{"compound": "Mg2SrN2", "space_group": "P-3m1", "system": "-1.6% [11-20] uniaxial strain", "method": "r2SCAN+D4", "calculated band gap [eV]": 2.39}